First-principles data

[r2SCAN ΔSCF on r2SCAN+rVV10 geometries] α-Al2O3 (0001) (hydroxylated, bridging OH: 15.3 nm⁻²), Al atom (in C3H8AlO2; bonded to 2 O, and to 3 O of the surface) of the adsorbed product of the step O-AlMe(OiPr)* + H2O → O-Al(OH)(OiPr)* + CH4 (earlier: AlMe2(OiPr) monomer binds at O-H and loses Me as CH4), coverage 0.73 × 10¹⁴ cm⁻² (remark: its lab check passed, but had no case like this; the product may have lower forms): Al 2p3/2 chemical shift referenced to the substrate's own Al 2p3/2 line = 0.22 eV, Al 2p3/2 XPS shift due to initial-state effects, measured from the substrate's own peak = -0.23 eV, final-state relaxation term in BE(Al 2p3/2) − BE(substrate Al 2p3/2) = 0.45 eV
[PBEsol ΔSCF on r2SCAN+rVV10 geometries] clean (110) surface of RuAl, surface Al atom (bonded to 6 Ru and 4 Al, and to C of the adsorbate; level with the adsorbate-free surface's top heavy atom) beside intact adsorbed CH2, coverage 1.00 × 10¹⁴ cm⁻² (remark: its lab check passed, but had no case like this): Al 2p3/2 chemical shift referenced to the substrate's own Al 2p3/2 line = 0.58 eV
[r2SCAN ΔSCF on r2SCAN+rVV10 geometries] clean (110) surface of NiAl, surface Al atom (bonded to 6 Ni and 4 Al, and to Ni of the adsorbate; level with the adsorbate-free surface's top heavy atom; one of 2 alike) beside intact adsorbed Ni(CO)4, coverage 1.08 × 10¹⁴ cm⁻² (remark: its lab check passed, but had no case like this; partly dissociated, with a bond stretched by over 18%; at best metastable, as a reacted form is lower): Al 2p3/2 chemical shift referenced to the substrate's own Al 2p3/2 line = 0.17 eV, Al 2p3/2 XPS shift due to initial-state effects, measured from the substrate's own peak = 0.40 eV, final-state relaxation term in BE(Al 2p3/2) − BE(substrate Al 2p3/2) = -0.23 eV
[HSE06 ΔSCF on r2SCAN+rVV10 geometries] AlN(10-10), with one NH2 on each top Al and one H on each top N, Al atom (in C4H10AlO; bonded to O and C, and to 2 N of the surface) of the adsorbed product of the step N-H* + AlMe2(OiPr) → N-AlMe(OiPr)* + CH4, coverage 1.08 per nm² (remark: not checked against measurements; the product may have lower forms): Al 2p3/2 core-level binding energy shift ΔE_B referenced to Al bonded to O and 2 C in the free Al(CH3)2(OiPr) molecule = -1.90 eV